At the PBE level, NbHfC₂ (No. 123) shows a V/N of 11.8 Å³/atom.

At the AM05 level, MoSiAs (P4/nmm) (remark: without LO-TO splitting) shows a highest phonon wavenumber at q = 0 (without LO–TO splitting) of 465 cm⁻¹.

At the PBEsol level, Li₈GeO₆ (No. 148) shows an electron band mass of 0.65 m0.

According to PET-OMat-S (machine-learned potential), ordered Cd₀.₂₅Zn₀.₇₅S₀.₂₅Te₀.₇₅ (No. 6) (biaxially strained by -1% in the (001) plane) has a V/N of 28.3 Å³/atom.